amorphous multicomponent oxide with In, Ga and Zn cations in a mole ratio of 3:1:2, O atom (bonded to 3 In and 1 Ga; 2.73 Å from the defect) at an O vacancy with one H 2.0 Å away (charge -1; as H on metal; the missing O was bonded to 3 In; the metals nearest to the vacant site are In at 1.7 Å, In at 1.7 Å, In at 2.2 Å, Ga at 3.6 Å and Ga at 3.6 Å)
functional: DFT (r2SCAN)
remark: not checked against measurements; a learned potential made the glass; metals trap two of the electrons, and in HSE06 such forms are almost never as stable as charge +1; without the cell's charged background, about 0.2 eV higher per unit of positive charge; with the core hole its sign may differ
ΔE<sub>B</sub>(O 1s, initial state) with respect to the pristine-film O average: 0.68 eV
ΔE<sub>B</sub>(O 1s, initial state) with respect to the same site in the defect-free cell: 0.38 eV

β-Si<sub>3</sub>N<sub>4</sub>(0001) with 6.0 OH and 6.0 NH per nm², after replacing 4.0 OH per nm² by Br, in-plane supercell area: 1.50 nm2
functional: r2SCAN+rVV10
remark: the starting surface has a lower form
mean Bader charge per added bromine atom bonded to 1 Si: -0.73 e
mean length of the Br-Si bonds formed by added Br with Si coordination number 1: 2.247 Å

the reaction SiH3Cl* → SiH2Cl* + H* on Si-terminated CoSi2(111) precovered with 1.8 PF3 per nm², 1.12 nm² cell
functional: harmonic transition-state theory on r2SCAN+rVV10//rev-vdW-DF2
remark: the same calculation in rev-vdW-DF2 missed its lab check on clean surfaces' barriers; any barrier to entering the layer is left out; the saddle is mainly another motion than the bond's breaking; DFT didn't follow the whole path
log₁₀ of the reaction probability per gas-surface collision at 300 °C, without blocking by the layer: -3.1

clean diamond(001)-2×1, neutral Al atom on C's site, 1.01 nm² cell
functional: r2SCAN+rVV10
remark: includes a rearrangement of the surface
Bader charge of the Al atom (in the fourth atomic layer (under a dimer row)): 2.46 e

reaction Al(N(CH3)2)2(dmap)* → Al(N(CH3)2)(dmap)* + N(CH3)2* on Al-terminated NiAl(100), dmap: 1-dimethylamino-2-propoxide
functional: RPBE//rev-vdW-DF2
activation energy from the adsorbed reactant: 0.69 eV
transition-state energy referenced to the vapour-phase reactant: -0.51 eV

amorphous Ga-Zn oxide (Ga:Zn = 5:1), O atom (bonded to 3 Ga; 3.68 Å from the defect) at interstitial H (charge +1; as a hydroxyl; nearest metals Ga at 2.4 Å, Ga at 2.4 Å, Ga at 2.8 Å, Zn at 2.9 Å and Ga at 3.0 Å)
functional: HSE06 on r2SCAN geometries
remark: such values missed their lab check; a learned potential made the glass
electric quadrupole coupling constant C_Q of the O-17 nucleus: 5.77 MHz

the aqueous conversion of [As(C4H2O6)(OH)3]²⁻ (octahedral, singlet, ligand bound by 2 alcohol O and 1 carboxyl O) to [As(C4H3O6)(OH)4]²⁻ (octahedral, singlet, ligand bound by 1 alcohol O and 1 carboxyl O, protonated at alcohol O), balanced by liquid water; ligand, in any protonation state: L-tartrate
functional: ωB97M-V/SMD//B3LYP-D4 with 12 explicit outer waters and a learned potential's vibrations
remark: not checked against measurements; unsure by about 10 kJ/mol
standard ΔG at 25 °C: 10.0 kJ/mol

bromine-passivated Ge(100)-2×1 surface with one bromine atom on each dimer atom, etch step Br2(g) → Br (on a further Ge) + Br (on the site's neighbour Ge and the site's own Ge), with the surface's Ge-Ge (the named bond) parted (the first reaction of Br2 near the Ge-Ge back bond of (*Ge)2(*GeBr)GeBr), lateral cell size: 1.28 nm²
functional: r2SCAN+rVV10
Δμ<sub>z</sub> per cell (TS − initial surface, z pointing out of the surface): -0.02 e Å
change in outward dipole moment per cell from the initial surface to the adsorbed products: 0.05 e Å

O interstitial near the Al<sub>2</sub>SiO<sub>5</sub>/GaN(0001) interface, 3.1 Å into the amorphous Al2SiO5 from interface 2, the N face, (000-1), of GaN against Al2SiO5, bonded to 1 Al + 1 O at charge +1, bonded to 1 Al + 1 Si at charge -2, Fermi level at the VBM of GaN, against O2 molecules
functional: hybrid DFT (HSE06)
remark: one site in one model; includes a wider rearrangement of the stack; the defect moves or rebonds away from this site; not checked against measurements
defect formation energy in charge state -2: 4.63 eV

MoS<sub>2</sub> (2H polytype, P63/mmc) containing 5.8×10²⁰ As atoms per cm³ on 1.56% of its S lattice sites, ordered uncharged dopants in a bulk layered crystal, r2SCAN+rVV10-optimized lattice of the undoped material, spin-orbit effects ignored
functional: TASK on r2SCAN+rVV10 geometries
remark: not checked against measurements
ratio of doped to pristine band group velocity at the Fermi level, with supercell folding corrected for: 0.96
unfolded spectral weight at the Fermi wave vector k<sub>F</sub>: 88 %
fraction of the band's weight on arsenic at the Fermi surface: 2.9 %
Fermi-surface band character from the original atom on the dopant site, before substitution: 0.5 %

oxygen vacancy in low-density amorphous InGaZnO<sub>4</sub> (5.24 g/cm³), number of atoms: 168, sample index: 3
functional: HISS + transition-state theory with r2SCAN prefactors
remark: a learned potential made the glass; not checked against measurements; corrected for the glass's own relaxation
defect diffusivity at 100 °C in charge state +2, as log10(D in cm²/s): -24.0
defect diffusivity at 200 °C in charge state +2, as log10(D in cm²/s): -18.9
defect diffusivity at 300 °C in charge state +2, as log10(D in cm²/s): -15.6
defect diffusivity at 400 °C in charge state +2, as log10(D in cm²/s): -13.4

fluorinated HfO<sub>2</sub>(-111) (monoclinic, rearranged, with F) + 4.6 adsorbed HF per nm², in-plane supercell area: 1.31 nm2
functional: r2SCAN+rVV10
remark: a rebuilt layer, which a real surface needn't reach
valence-band maximum (VBM) of the upper half-slab on the absolute vacuum scale: -8.89 eV
LUMO level of the upper half of the slab relative to vacuum: -3.39 eV